{"formula": "PbRu2ZrO6", "sg": "R3, #146", "case": "neutral Va_Pb center, pure-element reservoirs, 40-atom supercell", "xc": "PBEsol", "remark": "doubtful", "formation energy [eV]": 0.72}
{"formula": "Tl2MoO4", "sg": "C2, #5", "case": "W_Mo center, 1 out of 4", "xc": "PBEsol", "calculated maximum gap around the Fermi energy [eV]": 3.056, "calculated electronic gap between occupied and empty levels [eV]": 3.056}
{"formula": "Zr7TiCo2Ag6", "sg": "I4mm", "xc": "r2SCAN", "remark": "doubtful", "D(E) averaged from about 0.4 eV below to about 0.4 eV above E_F [states/eV per atom]": 0.923, "maximum spin magnetic moment on a single atom [μB]": 1.469}
{"formula": "Ga8P5As3", "sg": "R3m, #160", "case": "neutral As_Ga center (site 2 of 8), pure-element reservoirs, 48-atom supercell", "xc": "PBEsol", "formation energy [eV]": 2.27}
{"formula": "ZrAuCu3Ni", "sg": "R3m, #160", "xc": "r2SCAN", "formation energy from the elements [eV atom⁻¹]": -0.33}
{"formula": "SrSn2Te3", "sg": "C2/m, #12", "case": "S_Te center (site 1 of 2), 1 out of 15", "xc": "r2SCAN", "remark": "doubtful: the cells may differ in a second way, such as a distortion that only some of them made, so their differences needn't come from the stated change", "length of lattice vector a [Å]": 8.033, "lattice constant b [Å]": 13.77, "lattice parameter c [Å]": 4.637, "average nearest-neighbor distance at the 6-coordinate dopant site [Å]": 3.164, "volumetric strain based on volume per atom [%]": 0.052}
{"formula": "ZrTiAs2", "sg": "P-3m1, #164", "case": "(11-20) face, 9.2 Å slab", "xc": "HSE06", "WF [eV]": 4.02}
{"formula": "La3Ni2N3P2", "sg": "I4/mmm, #139", "case": "(1 0 0) face, 5.7 Å slab", "xc": "r2SCAN+rVV10", "surface energy σ [J/m2]": 1.79}
{"formula": "ScAgAs2", "sg": "P4/nmm, #129", "xc": "LDA", "calculated bandgap [eV]": 0.00}
{"formula": "Sc2Rh6B", "sg": "Fm-3m, #225", "case": "(1 1 1) face, 18.3 Å slab", "xc": "r2SCAN", "avg. NN distance r_NN [Å]": 2.216, "height difference between the highest and lowest nuclei in the film [Å]": 16.07, "shortest nearest-neighbor distance [Å]": 2.033}
{"formula": "monoclinic AlNbO4", "sg": "C2/m, #12", "case": "Ta_Nb center, 1 out of 6", "xc": "HSE06", "remark": "doubtful: it includes the strain energy of another functional's geometry", "energy of substitution [eV]": -0.46}
{"formula": "MgZr2Pt", "sg": "P4mm, #99", "case": "(1 1 0) face, 9.4 Å slab", "xc": "PET-OMAD-S (machine-learned potential)", "surface energy σ [J/m2]": 1.45}
{"formula": "MgLa2Pt3Zn4", "sg": "C222, #21", "case": "Al_Zn center (site 1 of 3), 1 out of 12", "xc": "HSE06", "energy of substitution [eV]": -0.59}
{"formula": "chalcostibite CuSbS2", "xc": "LDA", "calculated bandgap [eV]": 0.80, "measured": "optical gap 1.5 eV (surface oxidised to antimony oxide, optical measurements)"}
{"formula": "Sn2F3Cl", "sg": "P213", "case": "neutral Sn vacancy (site 1 of 2), 24-atom cell, from the pure elements", "xc": "HSE06", "formation energy [eV]": 1.97}
{"formula": "beta-TaNO", "sg": "P21/c, #14", "xc": "HSE03", "calculated maximum gap around the Fermi energy [eV]": 2.864, "calculated electronic gap between occupied and empty levels [eV]": 2.864, "measured": "band gap 2.5 eV (approximate value)"}
{"formula": "Y2Ni4CuAs3", "sg": "P-4m2, #115", "case": "neutral Va_Ni center (site 2 of 3), pure-element reservoirs, 30-atom supercell", "xc": "HSE06", "remark": "doubtful: it includes the strain energy of another functional's geometry", "formation energy [eV]": 0.79}
{"formula": "La6InGe2", "sg": "P-62m, #189", "xc": "r2SCAN", "D(E) averaged from about 0.4 eV below to about 0.4 eV above E_F [states/eV per atom]": 1.004}
{"formula": "CaPt2ZnSi", "sg": "P4/nmm, #129", "case": "neutral Zn_i center, pure-element reservoirs, 30-atom supercell", "xc": "r2SCAN", "formation energy [eV]": 1.91}
{"formula": "Sr4RuGaO8", "sg": "Cmmm, #65", "case": "neutral Ga_i center, 28-site supercell", "xc": "r2SCAN", "remark": "not the ground state", "net magnetic moment of the simulation cell (spin only) [μB]": 3, "maximum spin magnetic moment on a single atom [μB]": 1.115}
{"formula": "CaGeO3 perovskite", "sg": "Pnma, #62", "case": "Ni_Ge center, 1 out of 8", "xc": "HSE06", "length of lattice vector a [Å]": 5.271, "lattice constant b [Å]": 7.429, "lattice parameter c [Å]": 5.248, "average nearest-neighbor distance at the 6-coordinate dopant site [Å]": 1.886, "volumetric strain based on volume per atom [%]": -0.502}
{"formula": "HfVCo4", "sg": "F-43m", "case": "neutral Co vacancy, 24-atom cell", "xc": "MS-PBEl", "D(E) averaged from about 0.4 eV below to about 0.4 eV above E_F [states/eV per atom]": 1.005, "spin polarization near the Fermi level [%]": 16.18}
{"formula": "Ga2Al3As3Sb2", "sg": "Imm2, #44", "case": "neutral Va_Al center (next to 4 Sb), pure-element reservoirs, 30-atom supercell", "xc": "r2SCAN", "formation energy [eV]": 2.42}
{"formula": "TaNb4TiC3", "sg": "Cm", "case": "neutral Ta vacancy, 36-atom cell, from the pure elements", "xc": "PBEsol", "formation energy [eV]": 5.30}